With LAK ΔSCF on r2SCAN geometries, we obtain for an O atom (neighbours Ga at 1.91 Å (which has 4 O), Ga at 1.94 Å (4 O), In at 2.20 Å (5 O), Zn at 2.24 Å (4 O); 3.59 Å from the defect) at an O vacancy (charge 0; the missing O was bonded to 1 In, 1 Ga and 2 Zn; nearest metals Ga at 1.7 Å, Zn at 1.8 Å, Zn at 2.3 Å, In at 2.4 Å and Zn at 3.2 Å) in InGaZnO4 in the amorphous phase (remark: not checked against measurements; a learned potential made the glass) a core-level O 1s binding-energy shift (relative to its element's mean in the defect-free film) of 0.90 eV.
Calculations on an O atom (in a molecule with no bond to the surface; bonded to H and C; donating an H bond to O) of intact adsorbed acetic acid on SiO2(101) (α-cristobalite, OSiMe3: 2.4 nm⁻², OH: 2.4 nm⁻²) (at a coverage of 0.61/nm²) with HSE06 ΔSCF on r2SCAN+rVV10 geometries (remark: not checked against measurements; one of several forms of this termination; at best metastable, as a reacted form is lower) yield a core-level O 1s binding-energy shift (relative to O bonded to H and C in gaseous AcOH) of -1.56 eV.
Calculations on an O atom (in C9H17HfN2O3; bonded to 2 O) of the adsorbed product of the step O-Hf(C5H5)(NMe2)2* + O3 → O-Hf(NMe2)2(C5H5O3)* (earlier: HfCp(NMe2)3 binds at O-H and loses NMe2 as HNMe2) on HfO2(-111) (monoclinic, hydroxylated, 2.3 terminal OH nm⁻² + 2.3 bridging OH nm⁻²) (at a coverage of 0.76/nm²) with HSE06 ΔSCF on r2SCAN+rVV10 geometries (remark: not checked against measurements; the product may have lower forms; less sure, as electrons probably drifted into a level that the hole pulls down) yield a core-level O 1s binding-energy shift (relative to O bonded to 2 O in gaseous O3) of -7.78 eV.
With r2SCAN ΔSCF on r2SCAN+rVV10 geometries, we obtain for an O atom (bonded to 2 H, and to Al of the surface; donating an H bond to O) of intact adsorbed H2O on amorphous Al2O3 with 7.2 OH per nm² (coverage 0.90 per nm²) (remark: not checked against measurements; one small patch, and a learned potential made the glass; the surface is metastable, as it has a lower form) a core-level O 1s binding-energy shift (relative to O bonded to 2 H in gaseous H2O) of -1.67 eV, an initial-state part of the O 1s shift (relative to O bonded to 2 H in gaseous H2O) of 0.44 eV and a final-state (screening) part of the O 1s shift (relative to O bonded to 2 H in gaseous H2O) of -2.11 eV.